Calculated properties

| compound | system | theory | remark | transition-state level, with the zero of energy at the separated reactants [eV] | barrier height measured from the adsorbed state [eV] |
|---|---|---|---|---|---|
| amorphous SiO2 with 4.1 OH per nm² | reaction [C2H3O2]* + Ru(EtCp)2 → EtCp* + [C2H3O2]Ru(EtCp) (Ru(EtCp)2 = bis(ethylcyclopentadienyl)ruthenium) at a full inhibitor layer of acetic acid (bound by AcOH + OH* → C2H3O2* + H2O; 3.4 per nm²), less one molecule per cell,, 1.45 nm² cell | ωB97M-V//r²SCAN+rVV10 | not checked against measurements; from a constrained structure, not a true saddle; one patch of a glass that a learned potential made; the slab has a lower form | 2.32 | 3.17 |